Simulation summary

With SevenNet-l3i5 (machine-learned potential), we obtain for full-Heusler ZrNi₂Sn a formation enthalpy of -0.51 eV/atom.
Calculations on Sr2P (R-3m) with r2SCAN+rVV10 yield a formation enthalpy of -1.01 eV/atom.
With HSE06 hybrid DFT, we obtain for MgSc₃In₂ (P4/mmm) (remark: doubtful: it includes the strain energy of another functional's geometry) a formation enthalpy of -0.38 eV/atom.
With PET-OMat-S (machine-learned potential), we obtain for GdCoC2 (Cc) a formation enthalpy of -0.38 eV/atom.
Calculations on TaIr₅ (Cmmm) with r2SCAN meta-GGA yield a formation enthalpy of -0.45 eV/atom.
With HSE06 hybrid DFT, we obtain for TiCr₂MnO₈ (Cm) a formation enthalpy of -2.07 eV/atom.
With r2SCAN+D3(BJ), we obtain for BaSrO₂ (P6̄m2) (remark: doubtful: it includes the strain energy of another functional's geometry) a formation enthalpy of -2.91 eV/atom.
With r2SCAN meta-GGA, we obtain for YScInN₃ (P4/nmm) a formation enthalpy of -1.31 eV/atom.
Calculations on Ta2Nb5V5 (P2/m) with DFT-LDA (remark: doubtful: it includes the strain energy of another functional's geometry) yield a formation enthalpy of 0.10 eV/atom.
Calculations on Ta₄Pt₄SiGe₃ (Pm) with HSE06 hybrid DFT yield a formation enthalpy of -0.65 eV/atom.
With HSE06 hybrid DFT, we obtain for Pb₂CdSnTe₄ (R3m) a formation enthalpy of -0.40 eV/atom.
With HSE06 hybrid DFT, we obtain for Sc₄IrBi₂ (I4/mcm) (remark: doubtful: it includes the strain energy of another functional's geometry) a formation enthalpy of -0.91 eV/atom.
Calculations on Hf5SSe9 (Cm) with PET-OMat-S+D3(BJ) (machine-learned potential) yield a formation enthalpy of -1.38 eV/atom.
With r2SCAN meta-GGA, we obtain for LiCuAg₂ZrSe₄ (P4̄2m) a formation enthalpy of -0.83 eV/atom.
Calculations on RuCo₂Cu (R3m) with DFT (PBEsol) yield a formation enthalpy of 0.19 eV/atom.
Calculations on CaPt₂In (P6₃/mmc) with rev-vdW-DF2 (remark: doubtful: it includes the strain energy of another functional's geometry) yield a formation enthalpy of -0.70 eV/atom.